Computed values

When P2/c InNbO4(010) on P42/mnm MnF2(100) is calculated with r2SCAN+rVV10 with HSE06 band edges, the valence-band offset (InNbO4 minus MnF2) is -0.990 eV and the conduction-band offset (InNbO4 minus MnF2) is -0.938 eV.
When the cubic gallium phosphide (110)/monoclinic alumina (100) interface is calculated with r2SCAN+rVV10, the work per unit area to separate the interface into two free surfaces is 0.328 J m⁻², the d_min (film–substrate) is 2.94 angstrom and the dipole potential step across the interface is -0.358 eV.
We ran r2SCAN+rVV10 on the orthorhombic Fe3Al2Si4 (010)/cubic rubidium chloride (100) interface (remark: this method failed a lab check: work of separation) and found that its work per unit area to separate the interface into two free surfaces is 0.428 J m⁻².
We ran r2SCAN+rVV10 with HSE06 band edges on the trigonal germanium dioxide (10-11)/anti-Ruddlesden–Popper Ca4Bi2O (001) heterojunction and found that its valence-band offset (GeO2 minus Ca4Bi2O) is -4.44 eV and its conduction-band offset (GeO2 minus Ca4Bi2O) is 0.0689 eV.
We ran r2SCAN+rVV10 on the hexagonal zirconium (10-10)/orthorhombic Ag2BaSnS4 (010) interface (remark: this method failed a lab check: work of separation) and found that its work per unit area to separate the interface into two free surfaces is 2.88 J m⁻².
When the cubic lithium sulfide (110)/monoclinic ScAl3N4 (010) [wurtzite (11-20)] heterojunction is calculated with r2SCAN+rVV10 with HSE06 band edges, the valence-band offset (Li2S minus ScAl3N4) is -0.101 eV and the conduction-band offset (Li2S minus ScAl3N4) is -0.816 eV.
We ran r2SCAN+rVV10 on P21/m PbTi3O7(100) on F-43m GaP(110) and found that its work per unit area to separate the interface into two free surfaces is 1.00 J m⁻², its d_min (film–substrate) is 1.85 angstrom and its dipole potential step across the interface is -1.16 eV.
We ran r2SCAN+rVV10 on the orthorhombic trinickel boride (011)/fcc copper (100) interface, coincidence cell 2 and found that its work per unit area to separate the interface into two free surfaces is 3.70 J m⁻², its d_min (film–substrate) is 2.20 angstrom and its contact potential across the interface is 0.396 eV.
We ran r2SCAN+rVV10 with HSE06 band edges on single-layer MoSi2N4/nickel disilicide (111) (remark: this method failed a lab check: a barrier's change between two contacts, against spectra) and found that its electron injection barrier is 0.861 eV and its hole injection barrier is 1.52 eV.
We ran r2SCAN+rVV10 on the pyrite-type platinum diarsenide (110)/chalcopyrite copper indium telluride (110) interface, coincidence cell 2 and found that its work per unit area to separate the interface into two free surfaces is 1.19 J m⁻², its d_min (film–substrate) is 2.41 angstrom and its dipole potential step across the interface is 0.242 eV.
When single-layer WSi2N4/vanadium diselenide is calculated with r2SCAN+rVV10, the unrelaxed work of separation W_sep is 0.307 J m⁻², the interlayer distance is 3.40 angstrom, the WF of the contact is 5.23 eV and the vacuum level shift on adding the 2D layer is -0.204 eV.
We ran r2SCAN+rVV10 on the bcc potassium (110)/cubic titanium nitride (100) interface and found that its work per unit area to separate the interface into two free surfaces is 0.425 J m⁻², its d_min (film–substrate) is 2.96 angstrom and its contact potential across the interface is -0.426 eV.
When P21/c La2SiO5(100) on I41/a SrZnF4(112) is calculated with r2SCAN+rVV10, the work per unit area to separate the interface into two free surfaces is 1.30 J m⁻², the d_min (film–substrate) is 2.41 angstrom and the dipole potential step across the interface is -0.665 eV.
When the Ba0.5Sr0.5Sn0.25Ge0.75O3/potassium niobate heterojunction on Ba0.5Sr0.5Sn0.25Ge0.75O3(001) is calculated with a dielectric-dependent hybrid + spin-orbit coupling (remark: this method failed a lab check: barrier for electrons), the conduction-band offset (KNbO3 minus Ba0.5Sr0.5Sn0.25Ge0.75O3) is 0.486 eV.
We ran r2SCAN+rVV10 on the orthorhombic AgCu2PS4 (010)/rhombohedral KPrS2 (0001) interface and found that its work per unit area to separate the interface into two free surfaces is 0.211 J m⁻², its d_min (film–substrate) is 3.23 angstrom and its dipole potential step across the interface is 1.23 eV.
When the fcc platinum (111)/orthorhombic V6Si5 (110) interface is calculated with r2SCAN+rVV10, the work per unit area to separate the interface into two free surfaces is 5.05 J m⁻², the d_min (film–substrate) is 2.31 angstrom and the contact potential across the interface is 0.849 eV.